Calculated properties

r2SCAN+rVV10 with HSE06 band edges run on rhombohedral ordered Mg₀.₅Zn₀.₅Te₀.₅Se₀.₅ in R3m, no. 160, Mg monovacancy (V_Mg) (remark: further charges may be stable) finished: (2-/-) charge transition level above the VBM = 0.92 eV, (2-/-) charge transition level below the CBM = 1.62 eV